VTaNa2O6 (R3, No. 146) by r2SCAN, an upper bound → depth of the polar well 23.6 meV per atom, barrier to reversing the polarisation 23.6 meV per atom
Pb2LiNaF6 (R3, No. 146) by r²SCAN → depth of the polar well -7.7 meV per atom, barrier to reversing the polarisation 32.9 meV per atom
Li3LaAs2 (P-3m1) by r2SCAN+rVV10, an upper bound → depth of the polar well 0.0 meV per atom, barrier to reversing the polarisation 0.0 meV per atom